{"compound": "(2×1)-O phase on W(110), with half a monolayer of O in threefold hollow sites", "system": "recoil ejection of W from the surface, out-of-plane outward kick to W, recoil energy 14.23 eV, surface bonds 10 W-W and 2 W-O, 1.14 Å below the highest atom, 1.13 nm² cell, T 0 K, one MD run", "method": "r2SCAN molecular dynamics", "magnetic moment within the W's atomic spheres (at 139.83 fs) [μB]": 4.14, "magnetic moment within the W's atomic spheres (at 184.65 fs) [μB]": 4.37, "magnetic moment within the W's atomic spheres (at 244.14 fs) [μB]": 4.49, "magnetic moment within the W's atomic spheres (at 313.14 fs) [μB]": 4.52}